Computed values

When a neutral phosphorus antisite on the boron site (3-fold site) in B2NP [P3m1, No. 156] (supercell of 36 atoms) is calculated with HSE06@PBE, the calculated gap between the highest occupied and lowest unoccupied levels is 0.025 eV.
When Ge substituting for In (site 2 of 2) in In2GaAlAs4 [R3m] (25% Ge) is calculated with LAK, the calculated gap between the highest occupied and lowest unoccupied levels is 0.000 eV.
When an antimony substitutional on germanium (site 4 of 10) in ordered Ge0.625Si0.375 [P3m1, No. 156] (10% Sb-doped) is calculated with SCAN, the calculated gap between the highest occupied and lowest unoccupied levels is 0.000 eV.
When a neutral tungsten antisite on the tellurium site (site 2 of 3) in ordered WSe1.25Te0.75 [Pm, No. 6] (supercell of 24 atoms) is calculated with PBE0, the calculated gap between the highest occupied and lowest unoccupied levels is 0.819 eV.
We ran r2SCAN+D4 on In6Al12CN17 [Cm] (remark: doubtful) and found that its calculated gap between the highest occupied and lowest unoccupied levels is 0.538 eV.
We ran rev-vdW-DF2 on the neutral molybdenum vacancy (next to 3 Se and 3 Te) in ordered MoSe0.5Te1.5 [P3m1, No. 156] (supercell of 24 atoms) (remark: doubtful: the moment doesn't fit the electron count, so bands are partly filled on this k-mesh) and found that its calculated gap between the highest occupied and lowest unoccupied levels is 0.000 eV.
When the neutral nitrogen vacancy (next to 1 Al and 3 Ga) in GaAlNP [P3m1, No. 156] (supercell of 36 atoms) is calculated with GGA-PBE, the calculated gap between the highest occupied and lowest unoccupied levels is 0.000 eV.
When a zinc substitutional on aluminum (site 1 of 6) in ordered AlAs0.5Sb0.5 [P3m1, No. 156] (4.17% Zn-doped) is calculated with GGA-PBEsol, the calculated gap between the highest occupied and lowest unoccupied levels is 0.000 eV.
We ran GGA-PBEsol on a tin substitutional on lead in rock salt PbSe [Fm-3m, No. 225] (1 out of 16) and found that its calculated gap between the highest occupied and lowest unoccupied levels is 0.000 eV.
When the neutral sulfur vacancy (site 1 of 4) in GeSb2S4 [R3m, No. 160] (supercell of 28 atoms) is calculated with r2SCAN+rVV10, the calculated gap between the highest occupied and lowest unoccupied levels is 0.160 eV.
When CdHgZn2Se4 [P3m1] is calculated with GGA-PBEsol, the calculated gap between the highest occupied and lowest unoccupied levels is 0.089 eV.
When the neutral lead vacancy in PbGeO4 [Pmn21, No. 31] (supercell of 24 atoms) is calculated with GGA-PBE, the calculated gap between the highest occupied and lowest unoccupied levels is 0.000 eV.
We ran GGA-PBE on rock salt InN [Fm-3m, No. 225] and found that its calculated gap between the highest occupied and lowest unoccupied levels is 0.045 eV.
We ran GGA-PBE on a chlorine substitutional on sulfur (site 2 of 2) in Cd3SSeTe [P3m1, No. 156] (1 out of 6) and found that its calculated gap between the highest occupied and lowest unoccupied levels is 0.000 eV.
When the neutral silicon vacancy (site 5 of 6) in ordered Sn0.0625Ge0.5625Si0.375 [P3m1, No. 156] (supercell of 48 atoms) is calculated with GGA-PBE, the calculated gap between the highest occupied and lowest unoccupied levels is 0.000 eV.
When the neutral germanium vacancy (4-fold site) in ordered Ge1.5Si1.5N4 [R-3m, No. 166] (supercell of 28 atoms) is calculated with GGA-PBEsol, the calculated gap between the highest occupied and lowest unoccupied levels is 0.000 eV.
When a barium substitutional on potassium (6-fold site) in Rb2K2OBr2 [Imm2, No. 44] (25% Ba-doped) is calculated with r2SCANh, the calculated gap between the highest occupied and lowest unoccupied levels is 0.000 eV.
When the neutral oxygen vacancy (site 1 of 6) in ordered W0.5Mo0.5O3 [Pm, No. 6] (supercell of 32 atoms) is calculated with GGA-PBE, the calculated gap between the highest occupied and lowest unoccupied levels is 0.000 eV.
When N substituting for O (6-fold site) in Sr2ZrSnO6 [I4/m] (16.7% N) is calculated with HSEsol (remark: doubtful: the cell's symmetry or starting geometry may have kept it from a lower structure), the calculated gap between the highest occupied and lowest unoccupied levels is 0.000 eV.
We ran GGA-PBEsol on an antimony substitutional on germanium (site 6 of 9) in ordered Ge0.75Si0.25 [P3m1, No. 156] (1 out of 27) and found that its calculated gap between the highest occupied and lowest unoccupied levels is 0.000 eV.
When SrGe2 [P-3m1, No. 164] is calculated with LAK, the calculated gap between the highest occupied and lowest unoccupied levels is 0.184 eV.
When a neutral Se vacancy (6-fold site) in laitakarite (Bi4Se3) [R-3m] (28-atom cell) is calculated with PBE+D3(BJ), the calculated gap between the highest occupied and lowest unoccupied levels is 0.035 eV.
When an aluminum substitutional on germanium in Ba2Ge [Pnma, No. 62] (1 out of 8) is calculated with RPBE, the calculated gap between the highest occupied and lowest unoccupied levels is 0.000 eV.
When C substituting for N in Al3NO3 [R-3m] (1 in 4) is calculated with PBE+D3(BJ), the calculated gap between the highest occupied and lowest unoccupied levels is 0.000 eV.
When ZnHgSTe [Pmm2, No. 25] is calculated with GGA-PBEsol, the calculated gap between the highest occupied and lowest unoccupied levels is 0.000 eV.
We ran GGA-PBE on neutral lithium in an interstitial position in SrIn2P2 [P63/mmc, No. 194] (supercell of 30 atoms) and found that its calculated gap between the highest occupied and lowest unoccupied levels is 0.000 eV.
When an antimony substitutional on silicon in MgZnSiO4 [Imma, No. 74] (1 out of 4) is calculated with GGA-PBE, the calculated gap between the highest occupied and lowest unoccupied levels is 0.000 eV.
We ran LAK on the neutral titanium vacancy (site 4 of 5) in Ti7NiSi8 [Cm, No. 8] (supercell of 32 atoms) and found that its calculated gap between the highest occupied and lowest unoccupied levels is 0.000 eV.
We ran PBE+D3 on a germanium substitutional on gallium in GaAlAsSb [Pmm2, No. 25] (1 out of 8) and found that its calculated gap between the highest occupied and lowest unoccupied levels is 0.000 eV.
When a neutral lithium self-interstitial in hexagonal LiO (supercell of 32 atoms) is calculated with r2SCANh, the calculated gap between the highest occupied and lowest unoccupied levels is 2.715 eV, the total magnetic moment per cell is 1 Bohr magnetons and the maximum local spin moment is 0.433 Bohr magnetons.
When a tellurium substitutional on phosphorus (site 5 of 8) in ordered In0.5Al0.5P [R3m, No. 160] (3.12% Te-doped) is calculated with GGA-PBE, the calculated gap between the highest occupied and lowest unoccupied levels is 0.000 eV.
When a neutral C vacancy (site 1 of 6) in SnSi5C6 [P3m1] (48-atom cell) is calculated with GGA-PBEsol, the calculated gap between the highest occupied and lowest unoccupied levels is 0.186 eV.